Computed values

| Compound | System | Theory | Remark | Result |
|---|---|---|---|---|
| (101) surface of α-cristobalite SiO₂ with 4.9 Q³ silanols per nm² | reaction O-Si(OEt)3* + H2 → O-SiH(OEt)2* + EtOH (co-reactant's ligand exchange; following O-H* + Si(OEt)4 → O-Si(OEt)3* + EtOH; the grafted Si is bonded to one O of the surface), 1.63 nm² supercell | HSE06-D3(BJ)//r2SCAN+rVV10 with a CCSD(T) cluster correction | r2SCAN+rVV10 missed its lab check on barriers | forward barrier from the adsorbed state 2.33 eV; ΔE‡ relative to separated reactants 2.27 eV; activation barrier for the reverse reaction, starting from the adsorbed products 1.46 eV; overall energy barrier including desorption (largest rise from any state to a subsequent one) 2.33 eV |
| H/Si(100)-(2×1) with one H at each end of every dimer | reaction Si-H* + AlH3(NMe3) → Si-AlH2(NMe3)* + H2 (ligand exchange on a hydrogen-ended surface), 1.18 nm² supercell | HSE06-D3(BJ)//r2SCAN+rVV10 | not checked against measurements | forward barrier from the adsorbed state 1.19 eV; ΔE‡ relative to separated reactants 0.65 eV; activation barrier for the reverse reaction, starting from the adsorbed products 1.29 eV |
| H-terminated Ge(111) with one H per top-layer Ge atom | reaction Ge-H* + WF6 → Ge-WF5* + HF (ligand exchange on a hydrogen-ended surface), 1.25 nm² surface cell | HSE06-D3(BJ)//r2SCAN+rVV10 with a ωB97M-V cluster correction | not checked against measurements; its electronic state is in doubt | Ea (relative to the adsorbed state) 1.83 eV; overall energy barrier including desorption (largest rise from any state to a later one) 1.83 eV |